First-principles data

Crystal	Space group	System	Functional	Lowest optical phonon at the zone centre (negative if imaginary) [cm⁻¹]
AgAlTe$_2$ (silver aluminum telluride)	I-42d, #122	under biaxial strain of +2.25% in the (001) plane, other dimensions fixed	PBE	34.64